At the r2SCAN meta-GGA level, orthorhombic LuFeB4 (space group Pbam) shows a resistivity times mean free path along worst axis of 47.9 ×10⁻¹⁶ Ω m².

According to r2SCAN meta-GGA, tetragonal CaLaMg2Co (space group P4/mmm) has a log moment slope with log volume of 3.15 and a hydrostatic bulk modulus of 35.0 GPa.

According to r2SCAN meta-GGA, orthorhombic Nb9Mn2Ge8 (space group Pnma) has an electrons per atom (filled shells, Ge 4p) of 2.9 and a band centre from the Fermi level (filled shells, Ge 4p) of -3.63 eV.

At the r2SCAN+U level, tetragonal BaNd2Mn2O7 (space group I4/mmm) shows a states at the Fermi level per eV per atom of its element (Ba 5d) of 0.002, a states at the Fermi level per eV per atom of its element (Nd 5d) of 0.007, a states at the Fermi level per eV per atom of its element (Mn 3d) of 0.23 and a states at the Fermi level per eV per atom of its element (O 2p) of 0.058.

According to r2SCAN meta-GGA, orthorhombic Y3Ir4P4 (space group Immm) has a states at the Fermi level of 0.27 per eV per atom.

At the r2SCAN meta-GGA level, tetragonal LaRuGeN (space group P4/nmm) shows an interband ε2 (0.5 eV) of 31, an interband ε2 (0.75 eV) of 24, an interband ε2 (1 eV) of 11, an interband ε2 (1.25 eV) of 8.6, an interband ε2 (1.5 eV) of 5.0 and an interband ε2 (2 eV) of 11.

At the r2SCAN meta-GGA level, Sc3Au2Al4 (space group C2/m) shows a width of hyperbolic range of 0.00 eV and a mean interband ε2 from 800 to 2500 nm of 38.

According to r2SCAN meta-GGA, Nb6CP2 (space group C2/m) has a resistivity times mean free path along worst axis of 19.2 ×10⁻¹⁶ Ω m².

According to r2SCAN shifted to the HSE06 gap, orthorhombic CaYb2O4 (space group Pnma) has a refractive index at 589 nm (along a) of 1.86, a refractive index at 589 nm (along b) of 1.89 and a refractive index at 589 nm (along c) of 1.89.

According to r2SCAN meta-GGA, orthorhombic SnP4O12 (space group Pbcn) has a mean electron effective mass of 0.82 m_e.

At the r2SCAN+rVV10 level, tetragonal Cs2CaYbBi2 (space group P-4m2) shows a nearest neighbours (Ca–Bi) of 3.21 Å, a nearest neighbours (Yb–Bi) of 3.21 Å and a nearest neighbours (Cs–Bi) of 3.96 Å.

According to r2SCAN meta-GGA, Sc2Ir12P7 (space group P-6) has an interband ε2 (3 eV) of 18 and an interband ε2 (5 eV) of 12.